DFT results

Mg(VO)2(PO4)2 [C2/m], at 600 K / r2SCAN+U / frequency below which heat is carried (50%): 87 cm-1 / frequency below which heat is carried (90%): 363 cm-1
CaHfAs2O8 [I-4m2, no. 119] / r²SCAN / rms displacement along one axis at 0 K (Ca): 0.042 Å / rms displacement along one axis at 0 K (Hf): 0.028 Å / rms displacement along one axis at 0 K (As): 0.033 Å / rms displacement along one axis at 0 K (O): 0.058 Å
ordered Ba0.75Ca0.25O [Amm2, no. 38], free holes / HSE06 + spin-orbit coupling / Seebeck coefficient at 900 K (doping 1e+18 per cm³): 805 μV/K / Seebeck coefficient at 900 K (doping 1e+19 per cm³): 607 μV/K / Seebeck coefficient at 900 K (doping 1e+20 per cm³): 410 μV/K / Seebeck coefficient at 900 K (doping 1e+21 per cm³): 221 μV/K
N2H8S2O8 [P21/c, no. 14] / r2SCAN+rVV10 / rms displacement along one axis at 298 K (N): 0.148 Å / rms displacement along one axis at 298 K (H): 0.244 Å / rms displacement along one axis at 298 K (S): 0.125 Å / rms displacement along one axis at 298 K (O): 0.159 Å
HgPb2O2Cl2 [C2/m, no. 12], free holes / r2SCAN + spin-orbit coupling / highest power factor over relaxation time (300 K): 5.1 ×10¹⁰ W/(m K² s) / highest power factor over relaxation time (600 K): 15 ×10¹⁰ W/(m K² s) / highest power factor over relaxation time (900 K): 25 ×10¹⁰ W/(m K² s)
demicheleite-(Cl) (bismuth sulfochloride) [Pnma, no. 62] / r2SCAN+rVV10 / isochoric specific heat at 298 K: 0.255 J/(g K)
Re6Sr2S11 [R-3c, no. 167], at 600 K / r²SCAN / lattice thermal conductivity within one 100 nm grain (a): 0.64 W/(m K) / lattice thermal conductivity within one 100 nm grain (b): 0.64 W/(m K) / lattice thermal conductivity within one 100 nm grain (c): 1.0 W/(m K)
PdNdKO3 [C2/m, no. 12], conduction-band electrons / r2SCAN + spin-orbit coupling (remark: The undoped crystal's own electrons and holes change the coefficient by 10 μV/K or more up to 10¹⁹ per cm³ at 900 K, and the second set's often at heavier doping and lower temperature too. Those values hang on the gap, and on giving electrons and holes the same relaxation time. r2SCAN usually makes a gap too narrow. In the DFT code and without spin-orbit coupling, HSE06 gives these bands a gap of 2.35 eV) / Seebeck coefficient at 600 K (doping 1e+18 per cm³): -667 μV/K / Seebeck coefficient at 600 K (doping 1e+19 per cm³): -478 μV/K / Seebeck coefficient at 600 K (doping 1e+20 per cm³): -280 μV/K / Seebeck coefficient at 600 K (doping 1e+21 per cm³): -91 μV/K
SrWON2 [Pca21] / r²SCAN / highest phonon frequency: 1046 cm-1 / mean phonon frequency: 356 cm-1 / Debye temperature of the mean phonon frequency: 683 K / widest phonon gap: 12 cm-1 / zero point energy: 66.2 meV/atom / isochoric specific heat at 298 K: 0.303 J/(g K)
GeSe2O6 [P21/c, no. 14], inner-shell 3d5/2 electrons of Se atoms / HSE / binding energy from the valence band top: 55.48 eV
Ag4P2S7 [C2/c, no. 15] / r²SCAN / mean on site force constant (Ag): 40 N/m / mean on site force constant (P): 336 N/m / mean on site force constant (S): 147 N/m
Mo2VCrO6 [R3, no. 146] / r2SCAN+U / rms displacement along one axis at 0 K (Cr): 0.036 Å / rms displacement along one axis at 0 K (V): 0.038 Å / rms displacement along one axis at 0 K (Mo): 0.031 Å / rms displacement along one axis at 0 K (O): 0.052 Å
ordered ZnSe0.5S0.5 [R3m, no. 160], inner-shell 2p3/2 electrons of S atoms / HSE / binding energy from the valence band top: 160.78 eV
Pr3WO9B [P63, no. 173] / r²SCAN (remark: signs depend on the cell's orientation) / ions' part of the Pockels coefficient (r33): 2.03 pm/V / ions' part of the Pockels coefficient (r13): -0.09 pm/V / ions' part of the Pockels coefficient (r41): -0.13 pm/V / ions' part of the Pockels coefficient (r51): 0.06 pm/V
Zr6Ni7Al16 [Fm-3m] / r²SCAN / nearest neighbours (Ni–Al): 2.45 Å / nearest neighbours (Zr–Al): 2.85 Å
BaSi2B2O8 [Pnma], electrons / HSE06 + spin-orbit coupling / Seebeck coefficient at 300 K (doping 1e+18 per cm³): -410 μV/K / Seebeck coefficient at 300 K (doping 1e+19 per cm³): -218 μV/K / Seebeck coefficient at 300 K (doping 1e+20 per cm³): -70 μV/K
zinc tin arsenide (ZnSnAs2) [R3m, no. 160], at 300 K / r2SCAN+rVV10 / lattice thermal conductivity within one 100 nm grain (a): 7.7 W/(m K) / lattice thermal conductivity within one 100 nm grain (b): 7.7 W/(m K) / lattice thermal conductivity within one 100 nm grain (c): 4.1 W/(m K)
Ta2Cr2O11 [R-3m, no. 166] / r2SCAN+rVV10 and r2SCAN / strongest infrared line: 796 cm-1 / strongest infrared line's intensity: 8894 km/mol / total infrared intensity: 28496 km/mol / highest polar longitudinal frequency: 1102 cm-1
L12 Ni3Ge [Pm-3m, no. 221], at 600 K / r²SCAN / frequency below which heat is carried (50%): 129 cm-1 / frequency below which heat is carried (90%): 218 cm-1
strontium metavanadate (SrV2O6) [Pnma, no. 62], free holes / HSE06 + spin-orbit coupling (remark: The holes are so heavy that they may hop rather than move in bands, which the calculation assumes) / Seebeck coefficient at 300 K (doping 1e+18 per cm³): 762 μV/K / Seebeck coefficient at 300 K (doping 1e+19 per cm³): 564 μV/K / Seebeck coefficient at 300 K (doping 1e+20 per cm³): 367 μV/K / Seebeck coefficient at 300 K (doping 1e+21 per cm³): 181 μV/K
Cu3Au-type SnPd3, conduction-band electrons / r2SCAN + spin-orbit coupling (remark: The undoped crystal's own electrons and holes change the coefficient by 10 μV/K or more up to 10²¹ per cm³ at 300 K, up to 10²¹ at 600 K and up to 10²¹ at 900 K, and the second set's often at heavier doping and lower temperature too. Those values, of which some even have their sign reversed, hang on the overlap, and on giving electrons and holes the same relaxation time) / Seebeck coefficient at 600 K (doping 1e+18 per cm³): 63 μV/K / Seebeck coefficient at 600 K (doping 1e+19 per cm³): 63 μV/K / Seebeck coefficient at 600 K (doping 1e+20 per cm³): 61 μV/K / Seebeck coefficient at 600 K (doping 1e+21 per cm³): 5 μV/K
Ca3Ga4O9 [Cmm2] / r²SCAN / refractive indices for light polarised (along a): 1.811 / refractive indices for light polarised (along b): 1.812 / refractive indices for light polarised (along c): 1.808
cubic antiperovskite BiCa3N / r²SCAN / band gap's slope at 300 K: 0.10 meV/K / band gap's zero point shift: -29 meV / band gap's shift at 300 K: -1 meV / band gap's change from 0 to 300 K: 28 meV / mean electronic permittivity: 9.70
InBiS2 [C2/m, no. 12], conduction-band electrons / r2SCAN + spin-orbit coupling (remark: The undoped crystal's own electrons and holes change the coefficient by 10 μV/K or more up to 10²⁰ per cm³ at 300 K, up to 10²⁰ at 600 K and up to 10²¹ at 900 K, and the second set's often at heavier doping and lower temperature too. Those values, of which some even have their sign reversed, hang on the overlap, and on giving electrons and holes the same relaxation time. r2SCAN can close a real gap. HSE06 gives these bands no gap) / Seebeck coefficient at 300 K (doping 1e+18 per cm³): 15 μV/K / Seebeck coefficient at 300 K (doping 1e+19 per cm³): 15 μV/K / Seebeck coefficient at 300 K (doping 1e+20 per cm³): 11 μV/K / Seebeck coefficient at 300 K (doping 1e+21 per cm³): -39 μV/K
Dy2S3 [Pnma], at 300 K / r²SCAN / cubic forces at classical thermal displacements percent of harmonic: 15 / four phonon percent of heat carrying phonons scattering: 7 / tunnelling percent of conductivity: 9
CoPSe [Pbca] / r2SCAN + spin-orbit coupling (remark: The undoped crystal's own electrons and holes change the coefficient by 10 μV/K or more up to 10¹⁹ per cm³ at 900 K, and the second set's often at heavier doping and lower temperature too. Those values hang on the gap, and on giving electrons and holes the same relaxation time. r2SCAN usually makes a gap too narrow. HSE06 gives these bands a gap of 1.45 eV) / undoped conductivity over relaxation time (a, 600 K): 0.0016 ×10¹⁸ per Ω m s / undoped conductivity over relaxation time (a, 900 K): 0.052 ×10¹⁸ per Ω m s / undoped conductivity over relaxation time (b, 600 K): 0.0037 ×10¹⁸ per Ω m s / undoped conductivity over relaxation time (b, 900 K): 0.10 ×10¹⁸ per Ω m s / undoped conductivity over relaxation time (c, 600 K): 0.0016 ×10¹⁸ per Ω m s / undoped conductivity over relaxation time (c, 900 K): 0.053 ×10¹⁸ per Ω m s
ScInS2 [R3m] / r²SCAN / electron Frohlich coupling: 1.48 / electron polaron binding: 37 meV / electron polaron mass: 0.55 m_e / hole Frohlich coupling: 1.31 / hole polaron binding: 33 meV / hole polaron mass: 0.44 m_e
chromium(III) fluoride (CrF3) [R-3c, no. 167], at 600 K / r2SCAN+U / cubic forces at classical thermal displacements percent of harmonic: 24 / four phonon percent of heat carrying phonons scattering: 12 / tunnelling percent of conductivity: 7
Na3CaMg3AlF14 [R-3m] / r²SCAN / vibrational free energy (50 K): 55 meV/atom / vibrational free energy (100 K): 53 meV/atom / vibrational free energy (200 K): 43 meV/atom / vibrational free energy (298 K): 24 meV/atom / vibrational free energy (600 K): -72 meV/atom / vibrational free energy (1000 K): -257 meV/atom
NbAgCs2S4 [Fddd, no. 70] / r2SCAN+rVV10 / energy of formation: -1.2 eV per atom
SnMnAg2S4 [I-4, no. 82] / r²SCAN / rms displacement at 298 K (S, c): 0.138 Å / rms displacement at 298 K (S, perpendicular to c): 0.129 Å
Cu2ZnMnS4 [I-42m], at 300 K / r²SCAN / frequency below which heat is carried in 100 nm grains (50%): 55 cm-1 / frequency below which heat is carried in 100 nm grains (90%): 124 cm-1